amorphous InGaZnO4 (cooled at 270 K/ps), O atom (bonded to 1 In, 2 Ga and 1 Zn; 2.62 Å from the defect) at an O vacancy (charge 0; the missing O was bonded to 1 In, 1 Ga and 2 Zn; nearest metals Zn at 1.7 Å, Zn at 1.7 Å, Ga at 1.7 Å, In at 2.4 Å and In at 3.4 Å) by r²SCAN (remark: such values missed their lab check; a learned potential made the glass; includes a lasting rearrangement of the glass) => electric quadrupole coupling constant C_Q of the O-17 nucleus -2.15 MHz, ηQ 0.80
oxygen-vacancy–hydrogen complex near the interface of an amorphous HfO₂ film on amorphous Al₂O₃, in the amorphous Al₂O₃, 0.1 Å away from interface 1 by HSE06 (remark: one site in one model) => total spin magnetization in charge state -1 0.00 μ_B, H–Al bond length, the shortest bond of the H atom, in charge state -1 1.637 Å, IAO charge of the H atom, charge state -1 -0.28 e
methylated amorphous SiO₂ with 2.8 × 10¹⁴ Si-CH₃/cm² and 1.4 × 10¹⁴ OH/cm² (SiOCH model), reaction O-H* + Ru(acac)3 → O-Ru(acac)2* + Hacac (Ru(acac)3 = tris(acetylacetonato)ruthenium) at a full inhibitor layer of bis(dimethylamino)dimethylsilane (bound by SiMe2(NMe2)2 + H* → SiC4H12N* + C2H7N; 0.7 per nm²), A = 1.45 nm² per cell by r2SCAN+rVV10 (remark: one patch of a glass that a learned potential made; the slab may have a lower form) => shorter active H-O distance in the transition state 1.11 Å, reacting H-O distance at the transition state (longer of two) 1.35 Å, TS Ru–O distance (reacting, shortest of 3) 2.04 Å, longest reacting Ru–O distance at the TS (of 3) 3.27 Å
CH₃(ads) on δ-Ni₂Si(100), Ni termination, axes chosen so that b < a < c, in-plane cell area 1.05 nm² by rev-vdW-DF2 => work function for an areal density of 6.7 adsorbates per nm² 4.36 eV, average Bader charge per adsorbate at a coverage of 6.7 nm⁻² -0.45 e, work function for an areal density of 7.6 adsorbates per nm² 4.36 eV, average Bader charge per adsorbate at a coverage of 7.6 nm⁻² -0.44 e, work function for an areal density of 8.6 adsorbates per nm² 4.47 eV, average Bader charge per adsorbate at a coverage of 8.6 nm⁻² -0.40 e
pristine aluminum (111) substrate, O atom (bonded to C, and to Al of the surface; accepting an H bond from O) of intact adsorbed acetylacetone (enol), 0.91 nm⁻² coverage by PBEsol ΔSCF on r2SCAN+rVV10 geometries (remark: its lab check passed, but had no case like this) => O 1s core-electron binding energy (CEBE) from EF on a scale anchored to one measured line 531.57 eV
alpha-Al₂O₃, V(O)–N(O) pair, charge -1, atom: N with 4 Al at 1.82 to 1.88 Å, part of the defect by PBEsol ΔSCF on r2SCAN geometries (remark: such values missed their lab check) => N 1s XPS chemical shift vs. N on the O site (q = -1) 0.17 eV
XeF₂/monoclinic ZrO₂(1̄11) adsorption system, bare surface, coverage 0.75 per nm², reacted: split into Xe (on Zr) and 2 × F (on Zr), 2 Xe-F bonds opened by RPBE-D3//r2SCAN+rVV10 (remark: not checked against measurements; other products may be lower) => reactive adsorption energy from the gas (negative if exothermic) -2.28 eV
Rh(C₂H₄)₂(ads) on Rh(211) by rev-vdW-DF2 (remark: a pose with a barely broken bond is lower; some starts fell apart, so it may be short-lived) => q_ads (Bader) -0.04 e, ΔΦ_ads at an area of 1.07 nm² per adsorbate -0.58 eV, highest harmonic vibrational frequency of the adsorbate 3097 cm-1
A-type La₂O₃, F(O), charge 0, spin 1/2, on the O site with 6 La at a mean 2.73 Å, about C3v symmetry, nucleus: O with 4 La at 2.32 to 2.38 Å, 2.37 Å from the atom with the most spin, mean of 3 alike by r2SCAN on HSE06 geometries (remark: this charge is never the stable one; the defect's images may have set the spin's place; in a test radical the isotropic part was over 25% off the all-electron value) => ¹⁷O isotropic hyperfine coupling constant -2.81 MHz, ¹⁷O axial hyperfine parameter b with A∥ = a + 2b -3.15 MHz
amorphous multicomponent oxide with In, Ga and Zn cations in a mole ratio of 2:1:2, Zn atom (neighbours O at 1.93, 1.94 and 2.12 Å; nearest metal In at 2.98 Å; 1.89 Å from the defect) at an O vacancy (charge +1; the missing O was bonded to 2 In, 1 Ga and 1 Zn; nearest metals Ga at 1.8 Å, Zn at 1.9 Å, In at 2.7 Å, In at 2.8 Å and Zn at 3.3 Å) by HSE06 on r2SCAN geometries (remark: not checked against measurements; a learned potential made the glass; the isotropic part lacks core polarization; this form is never the stable one in HSE06) => isotropic value of the ⁶⁷Zn hyperfine A tensor 217 MHz, ⁶⁷Zn hyperfine coupling Axx (smallest-magnitude principal value) 209 MHz, principal ⁶⁷Zn HFCC (middle in magnitude) 210 MHz, principal ⁶⁷Zn hyperfine coupling constant of largest magnitude 233 MHz
polar orthorhombic (Pca21) Hf0.5Zr0.5O2 with Ce on 6.25% of the cation sites, (111) film at +2% biaxial strain, one quasi-random Hf15Zr15Ce2O64 cell, single domain, axis 1 the long one and 3 along the polarization as counted from fluorite by LDA (remark: not checked against measurements) => elastic modulus C44 82 GPa, elastic modulus C55 75 GPa, elastic modulus C66 113 GPa
H-covered GaP(001)-2×2, neutral Si atom on Ga's site, one H on each dimer, 1.18 nm² cell by RPBE//r2SCAN+rVV10 (remark: r2SCAN+rVV10 missed its lab check) => segregation energy from the tenth atomic layer to the second atomic layer (negative if favourable) -0.54 eV, segregation energy from the tenth atomic layer to the fourth atomic layer (negative if favourable) -0.40 eV, segregation energy from the tenth atomic layer to the sixth atomic layer (negative if favourable) -0.07 eV, segregation energy from the tenth atomic layer to the eighth atomic layer (negative if favourable) -0.07 eV